Calculated properties

We ran optB88-vdW on rev-vdW-DF2 geometries on an ordered monolayer of the alkyne C14H26 (R-C≡CH → RCC* + ½ H2, R = dodecyl) on adsorbate-free Cu(111) surface (areal density 3.64 nm⁻², 1-molecule supercell) (remark: this kind of calculation missed its lab check; such changes were mostly too negative; noisy by about 0.05 eV) and found that its work function change upon coating is -1.70 eV.
We ran rev-vdW-DF2 on an ordered monolayer of the thiol C6H6S (R-SH → RS* + ½ H2, R = phenyl) on unfunctionalized TiN(100) (areal density 3.74 nm⁻², 1-molecule supercell) (remark: this kind of calculation missed its lab check; such changes were mostly too negative) and found that its work function change upon coating is 0.84 eV.
When an ordered monolayer of the thiol C12H26S (R-SH → RS* + H*, R = dodecyl, H* on a surface anion) on unfunctionalized Cu₂O(111) (areal density 4.84 nm⁻², 3-molecule supercell) is calculated with r²SCAN+rVV10 on rev-vdW-DF2 geometries (remark: this kind of calculation missed its lab check; such changes were mostly too negative; a non-stoichiometric surface may be more stable; the molecules pull a cation off the surface, and may etch it), the ΔΦ (vacuum level shift, no band bending) is -1.47 eV.
When an ordered monolayer of the silanetriol C12H28O3Si (O-H* + R-Si(OH)3 → O-Si(OH)2R* + H2O, R = dodecyl) on OH-terminated α-quartz SiO₂(0001) with 9.7 geminal OH groups per nm² (areal density 3.25 nm⁻², 2-molecule supercell) is calculated with optB88-vdW on rev-vdW-DF2 geometries (remark: this kind of calculation missed its lab check; such changes were mostly too negative; the silanes aren't cross-linked), the ΔΦ (vacuum level shift, no band bending) is 0.32 eV.
We ran rev-vdW-DF2 on an ordered monolayer of the carboxylic acid C3H6O2 (R-COOH → RCOO* + ½ H2, R = ethyl) on adsorbate-free Ru(0001) surface (areal density 3.97 nm⁻², 1-molecule supercell) (remark: this kind of calculation missed its lab check; such changes were mostly too negative) and found that its work function change upon coating is -1.67 eV.
We ran r²SCAN+rVV10 on rev-vdW-DF2 geometries on an ordered monolayer of the phosphonic acid C2H7O3P (R-PO(OH)2 → RPO3H* + ½ H2, R = ethyl) on adsorbate-free Mo(110) surface (areal density 4.77 nm⁻², 1-molecule supercell) (remark: this kind of calculation missed its lab check; such changes were mostly too negative) and found that its work function change upon coating is -2.83 eV.
We ran BEEF-vdW on rev-vdW-DF2 geometries on an ordered monolayer of the phosphonic acid C11H25O3P (R-PO(OH)2 → RPO3H* + ½ H2, R = undecyl) on adsorbate-free Co(0001) surface (areal density 3.17 nm⁻², 1-molecule supercell) (remark: this kind of calculation missed its lab check; such changes were mostly too negative) and found that its work function change upon coating is -0.87 eV.
When an ordered monolayer of the phosphonic acid C12H24F3O3P (R-PO(OH)2 → RPO3H* + H*, R = 12,12,12-trifluorododecyl, H* on a surface anion) on clean (0001) facet of α-phase Al₂O₃ (areal density 2.56 nm⁻², 1-molecule supercell) is calculated with rev-vdW-DF2 (remark: this kind of calculation missed its lab check; such changes were mostly too negative; protons moved, so the layer isn't quite the equation's product; includes a rearrangement of the surface), the ΔΦ (vacuum level shift, no band bending) is 0.34 eV.
When an ordered monolayer of the carboxylic acid C9H18O2 (R-COOH → RCOO* + ½ H2, R = octyl) on adsorbate-free W(110) surface (areal density 3.54 nm⁻², 1-molecule supercell) is calculated with r²SCAN+rVV10 on rev-vdW-DF2 geometries (remark: this kind of calculation missed its lab check; such changes were mostly too negative; a carboxylate has bent over, and binds through its carbon too), the work function change upon coating is -1.19 eV.
When an ordered monolayer of the carboxylic acid C7H6O2 (R-COOH → RCOO* + H*, R = phenyl, H* on a surface anion) on adsorbate-free monoclinic ZrO₂(1̄11) surface (areal density 4.51 nm⁻², 2-molecule supercell) is calculated with optB88-vdW on rev-vdW-DF2 geometries (remark: this kind of calculation missed its lab check; such changes were mostly too negative), the ΔΦ (vacuum level shift, no band bending) is -1.84 eV.
When an ordered monolayer of the phosphonic acid C11H23O3P (R-PO(OH)2 → RPO3H* + H*, R = undec-10-enyl, H* on a surface anion) on adsorbate-free monoclinic HfO₂(1̄11) surface (areal density 4.58 nm⁻², 2-molecule supercell) is calculated with optB88-vdW on rev-vdW-DF2 geometries (remark: this kind of calculation missed its lab check; such changes were mostly too negative; a proton has passed between the heads, so the equation gives their average form), the ΔΦ (vacuum level shift, no band bending) is -1.04 eV.
We ran r²SCAN+rVV10 on rev-vdW-DF2 geometries on an ordered monolayer of the alkene C8H7F9 (Si-H* + R-CH=CH2 → Si-CH2CH2R*, R = 1H,1H,2H,2H-perfluorohexyl) on H:Si(100)-(2×1) with one Si–H bond per dimer atom (areal density 3.38 nm⁻², 2-molecule supercell) (remark: this kind of calculation missed its lab check; such changes were mostly too negative) and found that its ΔΦ (vacuum level shift, no band bending) is 0.60 eV.
We ran BEEF-vdW on rev-vdW-DF2 geometries on an ordered monolayer of the thiol C4H10S (R-SH → RS* + ½ H2, R = butyl) on adsorbate-free Ag(111) surface (areal density 5.56 nm⁻², 2-molecule supercell) (remark: this kind of calculation missed its lab check; without the metal adatoms that real thiolates bind; such changes were mostly too negative) and found that its work function change upon coating is -0.70 eV.
When an ordered monolayer of the thiol C12H26S (R-SH → RS* + H*, R = dodecyl, H* on a surface anion) on bare wurtzite ZnO(10-10) (areal density 4.47 nm⁻², 3-molecule supercell) is calculated with optB88-vdW on rev-vdW-DF2 geometries (remark: this kind of calculation missed its lab check; such changes were mostly too negative), the ΔΦ (vacuum level shift, no band bending) is -0.88 eV.
When an ordered monolayer of the phosphonic acid C6H7O3P (R-PO(OH)2 → RPO3H* + H*, R = phenyl, H* on a surface anion) on bare monoclinic WO3(001) (3.69 molecules per nm², 2 per cell) is calculated with r²SCAN+rVV10 on rev-vdW-DF2 geometries (remark: this kind of calculation missed its lab check; such changes were mostly too negative; protons moved, so the layer isn't quite the equation's product), the ΔΦ (vacuum level shift, no band bending) is -2.18 eV.
When an ordered monolayer of the thiol C8H18S (R-SH → RS* + ½ H2, R = octyl) on adsorbate-free Ir(111) surface (areal density 4.49 nm⁻², 2-molecule supercell) is calculated with BEEF-vdW on rev-vdW-DF2 geometries (remark: this kind of calculation missed its lab check; such changes were mostly too negative), the work function change upon coating is -1.95 eV.